compound, symmetry, functional, remark, ΔH_mix relative to WRhNi4 (F-43m) and WIrNi4 (F-43m) [meV/atom]
W4Ir3RhNi16, "P-43m, No. 215", SG4, doubtful: it includes the strain energy of another functional's geometry, 0.324